DFT results

GaAl2C [P63/mmc] by DFT (LDA) → density of states within about 0.2 eV of the Fermi level 0.193 states/eV per atom
Rh2AgSn4 [R-3m], (10-11) surface, 3.6 Å film by DFT (r2SCAN) → density of states within about 0.2 eV of the Fermi level 0.647 states/eV per atom